Simulation summary

We ran CCSD(T)//ωB97X-D3(BJ) on the gas-phase dissociative ionization e⁻ + CNMe → CN + CH3⁺ + 2 e⁻ (parent molecule: methyl isocyanide) and found that its thermochemical threshold at 0 K is 13.97 eV.

We ran r2SCAN+rVV10 on the reaction HF(g) → F(surface) + 1/2 H2(g) on F/TiN(100) with 5.6 F atoms nm⁻² adsorbed on the originally clean surface (A = 0.71 nm² per surface cell) (remark: not checked against measurements) and found that its mean energy change of the reaction on going from zero to this coverage is -1.72 eV.